With PBEsol, we obtain for the neutral sulfur vacancy (V_S) (next to 1 Cr and 2 Ta) in CrTa2S6 (#12) (36 atoms per supercell) a DOS within ~0.4 eV of EF of 0.283 states/eV per atom, a degree of spin polarisation around EF of -32.37 %, a net magnetic moment of the simulation cell (spin only) of 8.308 μB and a highest spin moment of any atom of 2.965 μB.